Relaxed structures from a DFT study of interstitial H near the interface of GeO2 on Ge(001)

They can include metastable forms and reference structures, such as a clean host or a free molecule. Learned potentials proposed many of the starting structures, and made any amorphous part.

A periodic cell (Ge124H7O63, charge +1), relaxed in r2SCAN:
194
Lattice="11.3532 0 0 0 11.3532 0 0.4811 -0.3806 28.5721" pbc="T T T"
O 5.009 4.781 0.098
H 4.351 9.265 0.074
O 5.8 0.481 0.584
O 3.155 2.792 0.815
O 8.571 8.21 0.767
H 11.133 5.396 1.008
Ge 7.202 1.337 1.306
Ge 2.032 7.433 1.302
Ge 9.758 9.445 1.315
Ge 1.961 1.627 1.457
Ge 4.271 3.995 1.51
Ge 10.175 4.332 1.539
Ge 3.865 9.164 1.503
Ge 7.441 7.102 1.65
Ge 8.604 11.171 2.649
Ge 2.941 5.609 2.745
Ge 0.182 8.374 2.67
Ge 3.043 11.162 2.725
Ge 0.175 2.728 2.77
Ge 5.904 2.756 2.829
Ge 5.732 8.339 2.869
Ge 8.726 5.575 3.019
Ge 10.067 1.239 4.098
Ge 4.485 1.233 4.173
Ge 1.549 4.179 4.202
Ge 7.189 9.842 4.178
Ge 1.516 9.854 4.162
Ge 7.251 4.141 4.313
Ge 4.393 6.884 4.28
Ge 10.205 7.017 4.273
Ge 3.018 2.707 5.545
Ge 8.703 2.668 5.606
Ge 2.958 8.398 5.589
Ge 8.674 8.437 5.579
Ge 0.108 11.233 5.603
Ge 5.809 5.519 5.716
Ge 0.195 5.561 5.694
Ge 5.853 11.234 5.67
Ge 1.566 1.313 6.979
Ge 10.097 4.115 7.041
Ge 7.266 7.004 7.019
Ge 4.398 9.8 7.027
Ge 7.283 1.291 7.069
Ge 4.392 4.083 7.079
Ge 1.601 6.984 7.084
Ge 10.063 9.825 7.058
Ge 2.975 -0.11 8.407
Ge 8.667 5.562 8.421
Ge 0.177 2.712 8.452
Ge 5.845 2.694 8.476
Ge 3.005 5.546 8.494
Ge 0.143 8.392 8.461
Ge 5.837 8.398 8.452
Ge 8.675 11.235 8.505
Ge 1.585 9.819 9.844
Ge 4.39 1.281 9.86
Ge 10.122 1.302 9.896
Ge 1.574 4.123 9.905
Ge 7.26 4.16 9.853
Ge 4.445 6.971 9.894
Ge 10.072 6.96 9.873
Ge 7.234 9.814 9.906
Ge 0.193 -0.142 11.289
Ge 5.772 -0.13 11.298
Ge 3.015 2.704 11.315
Ge 8.699 2.772 11.261
Ge 5.847 5.536 11.308
Ge 11.492 5.55 11.297
Ge 3.016 8.424 11.272
Ge 8.66 8.378 11.306
Ge 7.197 1.379 12.594
Ge 1.622 1.244 12.728
Ge 1.586 6.996 12.652
Ge 7.235 6.959 12.736
Ge 10.123 9.795 12.694
Ge 4.421 4.14 12.75
Ge 10.098 4.144 12.757
Ge 4.38 9.822 12.785
Ge 8.622 -0.052 13.904
Ge 11.566 2.668 14.096
Ge 2.97 5.595 14.1
Ge 11.575 8.371 14.139
Ge 5.849 2.714 14.166
Ge 8.676 5.591 14.172
Ge 5.789 8.36 14.16
Ge 2.987 -0.125 14.286
Ge 7.313 9.849 15.342
Ge 10.061 1.227 15.387
Ge 1.621 4.112 15.496
Ge 7.263 4.16 15.588
Ge 10.175 6.948 15.581
Ge 4.29 7.011 15.632
Ge 4.512 1.258 15.672
Ge 1.546 9.769 15.732
Ge 9.154 8.917 16.61
Ge 8.952 2.869 16.796
Ge 10.879 10.748 16.75
Ge 6.025 -0.224 16.922
Ge 3.329 3.043 16.923
Ge 11.35 5.246 16.905
Ge 5.646 5.449 16.916
Ge 2.962 8.399 17.264
O 10.115 4.06 17.362
O 4.489 4.249 17.55
H 6.911 0.618 17.837
H 0.589 5.615 18.246
O 8.389 8.743 18.231
O 8.457 2.137 18.347
O 6.386 6.372 18.27
O 10.81 0.154 18.376
O 2.508 2.521 18.413
Ge 4.697 9.723 18.401
O 2.103 7.412 18.552
O 3.927 11.069 19.276
O 10.685 7.454 19.41
O 6.706 3.868 19.589
Ge 9.218 8.386 19.716
O 5.507 8.732 19.663
O 1.116 9.716 19.7
Ge 8.222 2.99 19.837
Ge 6.37 7.225 19.788
Ge 0.986 7.978 19.776
Ge 11.094 10.783 19.926
Ge 2.609 3.039 20.069
O 9.581 4.01 20.229
O 3.835 4.263 20.337
O 1.118 3.832 20.501
O 9.732 9.841 20.546
O 7.972 7.476 20.559
Ge 5.507 4.411 20.76
Ge 3.927 0.266 20.915
O 11.534 0.713 20.988
O 2.88 1.642 21.076
O 5.76 6.133 21.062
O 8.018 1.877 21.17
Ge 10.937 3.885 21.318
O 5.565 0.661 21.391
O 1.339 7.514 21.434
O 3.381 10.319 21.944
Ge 6.553 1.891 22.127
O 10.83 5.429 22.117
O 5.88 3.514 22.217
H 8.024 6.685 22.478
O 5.583 8.504 22.499
O 10.695 2.733 22.6
Ge 11.253 1.08 22.672
Ge 0.488 6.692 22.717
Ge 4.324 9.565 23.186
O 10.075 -0.032 23.266
O 7.765 6.622 23.427
O 10.527 7.61 23.548
O 3.432 2.821 23.624
Ge 5.995 7.218 23.608
O 1.307 0.966 23.704
O 6.959 1.519 23.767
O 4.638 6.123 23.864
O 1.701 6.203 23.871
H 4.006 3.459 24.065
O 3.19 8.603 24.102
O 4.988 10.806 24.215
Ge 3.165 6.912 24.54
Ge 2.129 2.216 24.608
O 7.902 10.339 24.595
Ge 6.543 0.089 24.665
Ge 9.46 6.795 24.655
Ge 9.507 -0.311 24.903
O 1.012 3.532 24.88
O 10.108 5.258 25.083
O 6.049 8.149 25.077
O 10.405 9.707 25.575
H 9.492 0.929 25.771
Ge 11.279 4.275 26.001
O 8.686 7.566 25.977
O 2.822 1.532 26.055
O 6.417 0.654 26.314
O 3.109 6.653 26.261
O 1.648 10.248 26.404
Ge 7.031 7.949 26.491
O 10.367 2.999 26.776
O 0.501 7.715 26.793
Ge 11.53 9.431 26.866
Ge 2.642 0.147 27.089
O 0.866 5.103 27.22
O 6.368 6.534 27.229
Ge 1.756 6.627 27.427
O 6.867 9.403 27.426
O 4.173 10.722 27.444
O 8.134 4.353 27.642
Ge 5.91 10.899 27.556
Ge 9.349 3.206 28.216
Ge 6.94 5.381 28.44
O 10.848 9.862 28.416
O 1.768 0.611 28.525
O 8.572 1.639 28.494

A periodic cell (Ge124H7O63, charge -1), relaxed in r2SCAN:
194
Lattice="11.3532 0 0 0 11.3532 0 0.4811 -0.3806 28.5721" pbc="T T T"
O 5.049 4.82 0.128
H 4.407 9.253 0.108
O 5.917 0.347 0.514
O 3.187 2.826 0.838
O 8.616 8.25 0.806
H 11.132 5.431 1.034
Ge 7.231 1.295 1.252
Ge 9.792 9.496 1.317
Ge 1.988 1.653 1.442
Ge 2.105 7.451 1.361
Ge 4.314 4.025 1.521
Ge 3.908 9.185 1.533
Ge 10.18 4.363 1.566
Ge 7.449 7.121 1.578
Ge 0.23 8.408 2.661
Ge 3.07 11.189 2.723
Ge 8.635 11.194 2.668
Ge 5.944 2.74 2.789
Ge 0.206 2.761 2.766
Ge 2.996 5.633 2.78
Ge 5.778 8.35 2.869
Ge 8.717 5.617 3.006
Ge 10.1 1.272 4.101
Ge 4.514 1.257 4.162
Ge 1.583 4.202 4.205
Ge 10.219 7.055 4.247
Ge 1.542 9.884 4.165
Ge 7.22 9.859 4.182
Ge 7.273 4.146 4.29
Ge 4.444 6.906 4.298
Ge 3.051 2.729 5.541
Ge 8.73 2.697 5.603
Ge 2.99 8.424 5.587
Ge 8.707 8.463 5.58
Ge 0.139 11.263 5.605
Ge 5.848 5.526 5.716
Ge 0.212 5.594 5.674
Ge 5.876 11.254 5.663
Ge 1.6 1.34 6.976
Ge 10.124 4.148 7.033
Ge 7.301 7.021 7.011
Ge 4.423 9.826 7.026
Ge 7.307 1.315 7.061
Ge 4.42 4.104 7.078
Ge 1.622 7.009 7.073
Ge 10.092 9.852 7.057
Ge 3.001 -0.086 8.408
Ge 0.209 2.744 8.44
Ge 8.697 5.59 8.423
Ge 5.867 8.417 8.439
Ge 8.699 -0.093 8.501
Ge 5.87 2.715 8.475
Ge 3.028 5.57 8.485
Ge 0.169 8.417 8.459
Ge 7.287 4.185 9.848
Ge 1.609 9.844 9.843
Ge 4.414 1.305 9.861
Ge 10.154 1.33 9.879
Ge 1.598 4.151 9.902
Ge 4.47 6.998 9.879
Ge 10.094 6.991 9.876
Ge 7.259 9.833 9.899
Ge 8.735 2.796 11.245
Ge 0.212 -0.116 11.283
Ge 5.796 -0.113 11.291
Ge 3.034 2.726 11.316
Ge 5.871 5.568 11.297
Ge 11.514 5.579 11.292
Ge 3.043 8.446 11.263
Ge 8.683 8.41 11.316
Ge 7.243 1.392 12.566
Ge 1.604 7.031 12.642
Ge 1.637 1.261 12.731
Ge 4.444 4.173 12.733
Ge 10.123 4.168 12.749
Ge 7.251 6.987 12.74
Ge 10.144 9.835 12.706
Ge 4.4 9.84 12.78
Ge 8.64 -0.02 13.931
Ge 5.9 2.739 14.106
Ge 11.575 2.686 14.098
Ge 2.976 5.62 14.08
Ge 0.257 8.418 14.139
Ge 8.703 5.614 14.162
Ge 5.797 8.385 14.171
Ge 3 -0.119 14.285
Ge 10.073 1.271 15.427
Ge 7.323 9.873 15.362
Ge 1.64 4.129 15.482
Ge 4.565 1.289 15.587
Ge 7.289 4.169 15.558
Ge 4.266 7.038 15.623
Ge 10.206 6.984 15.556
Ge 1.56 9.792 15.78
Ge 9.186 8.941 16.606
Ge 8.97 2.928 16.843
Ge 3.389 3.039 16.843
Ge 5.658 5.469 16.832
Ge 10.882 10.784 16.788
Ge 6.013 -0.177 16.91
Ge 11.386 5.294 16.887
Ge 2.953 8.396 17.332
O 10.114 4.16 17.36
O 4.505 4.274 17.499
H 6.906 0.681 17.808
O 6.472 6.471 18.056
H 0.664 5.689 18.198
O 8.466 8.765 18.22
O 2.664 2.304 18.271
O 10.697 0.156 18.414
O 8.497 2.248 18.408
Ge 4.69 9.77 18.401
O 2.139 7.413 18.648
O 3.888 11.038 19.319
O 10.701 7.382 19.432
O 6.642 3.934 19.5
O 5.639 8.8 19.534
O 1.03 9.703 19.528
Ge 6.349 7.213 19.648
Ge 9.213 8.29 19.728
Ge 2.499 2.882 19.912
Ge 8.172 3.129 19.882
Ge 0.971 7.986 19.851
Ge 11.026 10.735 19.947
O 0.837 3.388 19.995
O 3.652 4.165 20.215
O 9.49 4.185 20.347
O 7.928 7.35 20.436
Ge 5.333 4.417 20.598
O 9.706 9.748 20.577
O 5.399 6.16 20.674
Ge 3.881 0.252 20.968
O 11.528 0.592 21.048
O 2.782 1.599 21.041
O 7.944 1.994 21.181
Ge 10.99 3.845 21.194
O 5.518 0.766 21.311
O 1.211 7.798 21.571
O 11.674 5.28 21.837
O 3.297 10.394 22.036
Ge 6.458 1.99 22.119
O 5.754 3.604 22.096
O 5.272 8.398 22.396
O 10.75 2.739 22.522
Ge 11.268 1.08 22.704
Ge 0.439 6.737 22.764
Ge 4.264 9.523 23.23
O 10.083 0.002 23.342
Ge 5.847 6.932 23.373
O 10.224 7.246 23.357
H 7.637 5.421 23.5
O 1.312 1.003 23.746
O 6.89 1.589 23.743
O 3.506 2.844 23.673
H 3.709 3.784 23.808
O 4.195 6.129 23.773
O 8.442 5.065 23.93
O 4.997 10.841 24.148
O 1.431 6.523 24.166
O 3.025 8.803 24.228
Ge 6.533 0.119 24.614
Ge 2.181 2.244 24.62
Ge 9.35 6.372 24.639
Ge 3.038 7.098 24.619
O 7.89 10.362 24.567
O 5.716 8.052 24.917
O 1.109 3.582 24.954
Ge 9.516 10.95 24.953
O 8.492 7.528 25.639
O 10.437 9.589 25.576
O 10.493 5.604 25.7
H 9.53 0.776 25.907
O 2.854 1.479 26.041
Ge 11.512 4.314 26.204
Ge 6.854 7.864 26.18
O 6.413 0.636 26.291
O 3.102 6.924 26.377
O 1.623 10.204 26.483
O 10.553 3.01 26.907
Ge 11.494 9.405 26.944
Ge 2.649 0.113 27.085
O 6.326 6.469 27.108
O 0.461 7.726 27.289
O 6.768 9.275 27.253
O 1.23 5.009 27.419
O 4.176 10.73 27.52
Ge 5.931 10.807 27.472
O 8.16 4.314 27.638
Ge 1.85 6.663 27.564
Ge 9.401 3.212 28.23
Ge 6.963 5.413 28.331
O 10.731 9.998 28.42
O 1.79 0.638 28.525
O 8.645 1.63 28.496

A periodic cell (Ge124H7O63, charge +1), relaxed in r2SCAN:
194
Lattice="11.3532 0 0 0 11.3532 0 0.4811 -0.3806 28.5721" pbc="T T T"
O 1.376 0.794 0.017
O 4.997 4.766 0.064
H 4.295 9.309 0.09
O 5.714 0.56 0.534
O 3.133 2.773 0.799
O 8.572 8.179 0.762
H 11.132 5.374 0.981
Ge 7.167 1.332 1.275
Ge 1.988 7.446 1.292
Ge 9.734 9.426 1.339
Ge 1.982 1.586 1.476
Ge 4.25 3.989 1.479
Ge 10.17 4.319 1.527
Ge 3.836 9.159 1.525
Ge 7.428 7.07 1.627
Ge 8.557 11.155 2.635
Ge 0.163 2.7 2.745
Ge 2.914 5.603 2.714
Ge 0.162 8.371 2.692
Ge 5.886 2.755 2.811
Ge 3.048 11.15 2.777
Ge 5.721 8.312 2.853
Ge 8.721 5.56 3.01
Ge 10.043 1.221 4.08
Ge 4.495 1.23 4.188
Ge 1.537 4.158 4.179
Ge 1.5 9.842 4.183
Ge 7.168 9.819 4.174
Ge 7.242 4.127 4.302
Ge 4.371 6.864 4.263
Ge 10.193 6.998 4.277
Ge 3.01 2.698 5.538
Ge 8.69 2.652 5.598
Ge 2.948 8.378 5.59
Ge 8.662 8.421 5.576
Ge 11.438 11.226 5.601
Ge 0.188 5.536 5.686
Ge 5.795 5.505 5.702
Ge 5.851 11.216 5.677
Ge 1.554 1.304 6.97
Ge 10.087 4.098 7.035
Ge 7.251 6.989 7.01
Ge 4.387 9.785 7.025
Ge 7.28 1.273 7.071
Ge 4.384 4.07 7.072
Ge 1.591 6.962 7.08
Ge 10.05 9.81 7.055
Ge 0.17 2.699 8.448
Ge 8.656 5.549 8.412
Ge 5.828 8.384 8.448
Ge 2.963 11.231 8.399
Ge 5.836 2.679 8.47
Ge 2.999 5.529 8.492
Ge 11.487 8.375 8.454
Ge 8.669 11.219 8.509
Ge 7.253 4.145 9.846
Ge 1.577 9.804 9.837
Ge 4.38 1.266 9.856
Ge 10.119 1.287 9.893
Ge 1.567 4.107 9.903
Ge 10.06 6.947 9.868
Ge 4.439 6.956 9.888
Ge 7.228 9.795 9.906
Ge 5.769 -0.142 11.291
Ge 3.005 2.686 11.317
Ge 8.698 2.761 11.252
Ge 5.842 5.523 11.302
Ge 11.484 5.536 11.287
Ge 3.01 8.41 11.263
Ge 8.654 8.362 11.312
Ge 11.541 11.194 11.285
Ge 7.202 1.368 12.582
Ge 1.576 6.985 12.64
Ge 1.609 1.224 12.732
Ge 4.417 4.129 12.743
Ge 7.232 6.934 12.741
Ge 10.12 9.783 12.697
Ge 10.095 4.131 12.754
Ge 4.379 9.804 12.771
Ge 8.625 -0.054 13.907
Ge 5.86 2.707 14.147
Ge 11.552 2.655 14.101
Ge 2.955 5.583 14.085
Ge 11.57 8.351 14.138
Ge 8.68 5.569 14.183
Ge 5.786 8.347 14.152
Ge 2.985 -0.152 14.273
Ge 7.321 9.834 15.329
Ge 10.05 1.225 15.415
Ge 1.61 4.105 15.492
Ge 4.519 1.243 15.625
Ge 7.271 4.132 15.601
Ge 10.172 6.935 15.594
Ge 4.274 6.999 15.614
Ge 1.551 9.739 15.726
Ge 9.177 8.933 16.602
Ge 10.909 10.748 16.747
Ge 8.938 2.843 16.868
Ge 3.347 3.023 16.871
Ge 11.34 5.225 16.922
Ge 5.648 5.45 16.881
Ge 6.02 11.124 16.885
Ge 2.941 8.35 17.272
O 10.099 4.051 17.402
O 4.515 4.216 17.517
H 6.888 0.609 17.823
O 6.389 6.412 18.206
O 8.432 8.837 18.228
H 0.596 5.582 18.257
Ge 4.671 9.727 18.349
O 10.878 0.146 18.382
O 2.537 2.433 18.35
O 8.471 2.14 18.459
O 2.123 7.326 18.561
O 3.92 -0.241 19.203
O 10.681 7.435 19.39
O 6.671 3.862 19.588
O 5.512 8.796 19.624
O 1.18 9.629 19.606
Ge 6.381 7.284 19.727
Ge 9.241 8.41 19.712
Ge 0.993 7.901 19.782
Ge 8.214 3.055 19.909
Ge 11.211 10.736 19.907
Ge 2.604 3.019 19.977
O 3.715 4.36 20.192
O 9.571 4.053 20.318
O 1.062 3.69 20.407
O 7.961 7.518 20.489
Ge 5.391 4.516 20.608
O 9.828 9.845 20.552
Ge 3.954 0.239 20.855
O 5.637 6.204 20.918
O 0.493 0.601 20.96
O 3.105 1.748 21.082
O 5.616 0.604 21.357
O 7.952 2.056 21.358
Ge 10.965 3.846 21.352
O 1.302 7.505 21.462
O 3.451 10.248 21.843
Ge 6.358 2.01 22.024
O 5.563 3.556 22.09
O 10.978 5.329 22.224
O 10.748 2.581 22.536
Ge 11.584 1.049 22.625
O 5.714 8.47 22.572
Ge 0.519 6.686 22.808
Ge 4.382 9.498 23.108
O 10.601 -0.183 23.334
O 1.72 1.145 23.534
H 3.879 3.563 23.503
O 7.789 6.484 23.693
O 10.569 7.537 23.672
Ge 6.222 7.287 23.795
O 6.374 1.769 23.856
O 1.844 6.19 23.853
O 4.8 6.247 24.055
O 3.224 8.639 24.081
O 4.974 10.834 24.092
O 8.015 10.792 24.074
H 5.537 2.224 24.181
O 3.875 2.921 24.226
Ge 6.504 0.044 24.623
Ge 9.327 6.693 24.625
Ge 3.253 6.96 24.582
Ge 2.299 2.288 24.726
Ge 9.616 -0.122 24.773
O 1.058 3.501 24.877
O 10.08 5.168 25.06
O 6.292 8.417 25.156
H 9.563 1.219 25.472
O 10.107 9.902 25.786
Ge 11.289 4.286 25.976
O 8.835 7.522 26.101
O 2.831 1.513 26.178
O 6.529 0.489 26.288
O 3.107 6.793 26.311
O 1.499 10.333 26.311
Ge 7.197 7.956 26.582
O 11.802 7.779 26.741
O 10.433 2.987 26.797
Ge 11.415 9.478 26.86
Ge 2.641 0.044 27.084
O 0.885 5.149 27.167
O 6.4 6.533 27.186
O 4.202 10.592 27.246
Ge 1.705 6.706 27.403
O 8.122 4.304 27.612
O 6.971 9.365 27.602
Ge 5.92 10.792 27.565
Ge 9.358 3.186 28.201
Ge 6.935 5.355 28.396
O 8.581 1.614 28.479
O 10.891 9.851 28.482

A periodic cell (Ge124H7O63, net moment 1 μB), relaxed in r2SCAN:
194
Lattice="11.3532 0 0 0 11.3532 0 0.4811 -0.3806 28.5721" pbc="T T T"
H 4.327 9.349 0.123
O 5.027 4.818 0.18
O 5.762 0.476 0.538
O 8.645 8.222 0.78
O 3.182 2.828 0.86
H 11.153 5.356 0.983
Ge 7.16 1.308 1.302
Ge 2.026 7.44 1.317
Ge 9.855 9.412 1.383
Ge 1.985 1.655 1.477
Ge 10.187 4.317 1.548
Ge 4.28 4.031 1.585
Ge 3.858 9.169 1.557
Ge 7.492 7.133 1.667
Ge 8.623 11.169 2.634
Ge 3.06 11.181 2.741
Ge 0.192 2.735 2.795
Ge 2.934 5.637 2.801
Ge 0.22 8.341 2.772
Ge 5.909 2.747 2.858
Ge 5.769 8.366 2.872
Ge 8.757 5.582 3.03
Ge 10.076 1.239 4.108
Ge 4.483 1.241 4.207
Ge 1.567 4.177 4.242
Ge 7.224 9.844 4.194
Ge 1.541 9.873 4.199
Ge 7.275 4.142 4.321
Ge 4.427 6.901 4.294
Ge 10.216 7 4.334
Ge 3.031 2.71 5.581
Ge 8.723 2.673 5.619
Ge 2.989 8.412 5.605
Ge 8.687 8.438 5.612
Ge 0.121 11.246 5.625
Ge 0.213 5.549 5.739
Ge 5.837 5.528 5.727
Ge 5.873 11.236 5.681
Ge 1.573 1.319 7.012
Ge 7.278 7.006 7.049
Ge 4.42 9.805 7.048
Ge 7.296 1.299 7.081
Ge 4.41 4.097 7.095
Ge 10.108 4.109 7.072
Ge 1.624 6.996 7.1
Ge 10.078 9.833 7.079
Ge 2.987 -0.109 8.425
Ge 8.681 5.566 8.443
Ge 8.687 -0.109 8.521
Ge 0.188 2.714 8.483
Ge 5.859 2.704 8.488
Ge 3.025 5.56 8.511
Ge 0.163 8.402 8.476
Ge 5.846 8.397 8.477
Ge 4.402 1.287 9.869
Ge 10.129 1.308 9.921
Ge 1.584 4.137 9.919
Ge 7.269 4.168 9.871
Ge 4.452 6.978 9.922
Ge 10.089 6.966 9.885
Ge 1.599 9.824 9.868
Ge 7.244 9.821 9.918
Ge 0.2 -0.139 11.307
Ge 5.782 -0.123 11.309
Ge 3.021 2.708 11.318
Ge 8.71 2.787 11.28
Ge 5.854 5.539 11.329
Ge 11.506 5.563 11.314
Ge 3.023 8.43 11.3
Ge 8.668 8.381 11.311
Ge 7.203 1.392 12.6
Ge 1.63 1.253 12.739
Ge 1.586 7.006 12.681
Ge 7.247 6.965 12.749
Ge 10.123 9.793 12.703
Ge 4.414 4.141 12.758
Ge 10.108 4.161 12.776
Ge 4.388 9.828 12.799
Ge 8.625 -0.045 13.902
Ge 11.578 2.685 14.106
Ge 2.964 5.59 14.115
Ge 5.839 2.713 14.165
Ge 8.689 5.609 14.196
Ge 5.798 8.365 14.168
Ge 11.563 8.375 14.163
Ge 2.991 -0.12 14.292
Ge 7.314 9.866 15.343
Ge 10.072 1.232 15.375
Ge 1.614 4.122 15.534
Ge 7.244 4.169 15.57
Ge 4.285 7.012 15.63
Ge 10.169 6.969 15.635
Ge 4.512 1.252 15.677
Ge 1.538 9.782 15.733
Ge 9.162 8.975 16.62
Ge 8.916 2.852 16.749
Ge 10.9 10.79 16.777
Ge 3.332 3.028 16.931
Ge 11.323 5.235 16.948
Ge 5.639 5.454 16.914
Ge 5.995 11.102 16.935
Ge 2.915 8.365 17.246
O 10.051 4.063 17.325
O 4.507 4.227 17.552
H 6.849 0.57 17.896
O 8.354 8.904 18.225
O 8.425 2.085 18.291
H 0.52 5.507 18.332
O 6.378 6.377 18.268
O 10.87 0.2 18.411
O 2.528 2.46 18.428
Ge 4.634 9.686 18.386
O 2.035 7.328 18.487
O 10.59 7.483 19.294
O 3.874 11.046 19.267
O 6.749 3.851 19.549
O 1.133 9.638 19.586
Ge 0.906 7.912 19.698
Ge 9.172 8.462 19.696
O 5.414 8.704 19.668
Ge 8.251 2.943 19.782
Ge 6.348 7.234 19.79
Ge 11.183 10.76 19.925
Ge 2.658 3.004 20.068
O 9.678 3.865 20.134
O 3.817 4.308 20.254
O 7.927 7.565 20.516
O 1.166 3.713 20.602
O 9.792 9.867 20.555
Ge 5.503 4.392 20.658
Ge 3.988 0.194 20.913
O 0.452 0.58 21.031
O 5.749 6.09 21.026
O 3.158 1.714 21.149
O 8.024 1.872 21.148
Ge 10.94 3.77 21.332
O 5.66 0.492 21.364
O 1.161 7.476 21.378
O 3.414 10.261 21.946
Ge 6.543 1.826 22.059
O 5.702 3.381 22.092
O 10.765 5.308 22.099
O 5.536 8.356 22.491
O 10.654 2.558 22.552
Ge 11.482 1.022 22.694
Ge 11.647 6.672 22.673
H 3.938 3.007 23.206
Ge 4.351 9.485 23.19
O 10.508 -0.218 23.404
O 7.631 6.308 23.526
O 10.336 7.522 23.514
O 1.631 1.193 23.57
Ge 6.104 7.13 23.598
O 6.851 1.566 23.738
O 4.522 6.091 23.808
O 1.576 6.207 23.773
O 3.436 3.469 23.892
H 4.467 5.107 23.873
O 3.167 8.574 24.106
O 5.032 10.74 24.184
O 7.968 10.415 24.392
Ge 9.145 6.639 24.487
Ge 6.57 0.086 24.618
Ge 2.185 2.465 24.642
Ge 2.952 6.918 24.552
Ge 9.539 -0.239 24.877
O 0.873 3.566 24.875
O 9.861 5.123 24.95
O 5.925 8.05 25.068
H 9.402 1.136 25.494
Ge 11.064 4.303 25.942
O 8.622 7.562 25.878
O 2.92 1.721 26.036
O 10.144 9.899 25.958
O 3.015 6.433 26.197
O 6.455 0.619 26.271
O 1.488 10.608 26.252
O 0.741 7.924 26.437
Ge 6.995 7.911 26.452
O 10.292 2.964 26.768
Ge 11.582 9.539 26.852
Ge 2.634 0.31 27.034
O 0.513 5.28 27.133
O 6.345 6.526 27.258
O 6.804 9.391 27.341
O 4.123 10.773 27.334
Ge 1.625 6.663 27.364
Ge 5.868 10.888 27.51
O 8.12 4.35 27.68
Ge 9.327 3.185 28.24
O 1.799 0.734 28.501
O 8.545 1.62 28.507
Ge 6.955 5.406 28.481
O 11.253 9.665 28.563
